- Zn5S2Se2Te in R3m, biaxially strained by +0.8% in the (10-10) plane: Stillinger-Weber (force field) energy difference ΔE with respect to the unstrained lattice 1.249 meV per atom, mean in-plane stress σ∥ (positive = tensile) 1.080 GPa
- As2Se3, sheet, +1.6% uniaxial strain along a shortest lattice vector, other dimensions held: DFT-PBEsol energy difference ΔE with respect to the unstrained lattice 0.502 meV per atom, 2D uniaxial stress σ (positive in tension) 0.195 N/m
- BiSbSeTe2, sheet, +2% biaxial strain in its plane: PET-MAD-S 1.6 (machine-learned potential) energy difference ΔE with respect to the unstrained lattice 5.275 meV per atom, average in-plane stress σ2D (+ tensile, − compressive) 1.277 N/m
- In2SbAs in P-4m2, [001] axis strained by +3%, remaining dimensions unchanged: DFT-PBE energy difference ΔE with respect to the unstrained lattice 5.502 meV per atom, σ (uniaxial, tension positive) 1.759 GPa
- TiAl3C3 in P63/mmc, biaxially strained by +1% in the (0001) plane: DFT-PBE energy difference ΔE with respect to the unstrained lattice 3.041 meV per atom, mean in-plane stress σ∥ (positive = tensile) 4.307 GPa
- 1T-stannic selenide in P-3m1, -1.5% strain applied along the [1-100] axis: PBE+D3(BJ) energy difference ΔE with respect to the unstrained lattice 1.639 meV per atom, σ (uniaxial, tension positive) -1.368 GPa
- Mg3Sb2 (trimagnesium diantimonide) in P-3m1, +1% equibiaxial strain in (11-20), other strain components zero: PET-OMat-S (machine-learned potential) energy difference ΔE with respect to the unstrained lattice 1.442 meV per atom, mean in-plane stress σ∥ (positive = tensile) 0.864 GPa
- Hf3WO8 in Cmmm, -1.5% biaxial strain in the (001) plane: DFT-PBE energy difference ΔE with respect to the unstrained lattice 6.034 meV per atom, mean in-plane stress σ∥ (positive = tensile) -4.874 GPa
- La2NiZnO6 in R-3, +3% strain applied along the [0001] axis: DFT (LDA) energy difference ΔE with respect to the unstrained lattice 6.722 meV per atom, σ (uniaxial, tension positive) 6.349 GPa
- Zn2SnSiO6 in R3, biaxially strained by +3% in the (11-20) plane: rigid-ion Morse (force field) energy difference ΔE with respect to the unstrained lattice 18.30 meV per atom, mean in-plane stress σ∥ (positive = tensile) 8.989 GPa
- Nb2SiC in P4/mmm, biaxially strained by -1% in the (001) plane: MACE-MPA-0 (machine-learned potential) energy difference ΔE with respect to the unstrained lattice 4.769 meV per atom, mean in-plane stress σ∥ (positive = tensile) -5.625 GPa
- Hf4ZrTa5Si6 in P3, biaxially strained by +1.2% in the (0001) plane: PET-OMat-S (machine-learned potential) energy difference ΔE with respect to the unstrained lattice 5.416 meV per atom, mean in-plane stress σ∥ (positive = tensile) 4.049 GPa
- CSi7 in Amm2, biaxially strained by -1.2% in the (100) plane: MACE-MPA-0 (machine-learned potential) energy difference ΔE with respect to the unstrained lattice 2.918 meV per atom, mean in-plane stress σ∥ (positive = tensile) -2.228 GPa
- TlInSSe in P4/mmm, +3.6% biaxial strain in the (100) plane: PET-MAD-S 1.6 (machine-learned potential) energy difference ΔE with respect to the unstrained lattice 14.73 meV per atom, mean in-plane stress σ∥ (positive = tensile) 2.582 GPa
- RbKRe4As4 in C2/m, +1.5% biaxial strain in the (010) plane, other dimensions held: SevenNet-0 (machine-learned potential) (remark: doubtful: it relaxed to a cell whose proportions differ from the given one's by over 8%) energy difference ΔE with respect to the unstrained lattice 2.511 meV per atom, mean in-plane stress σ∥ (positive = tensile) 1.128 GPa
- alpha-CsCl in Pm-3m, +1.5% biaxial strain in the (001) plane, other dimensions held: DFT-PBEsol energy difference ΔE with respect to the unstrained lattice 1.830 meV per atom, mean in-plane stress σ∥ (positive = tensile) 0.652 GPa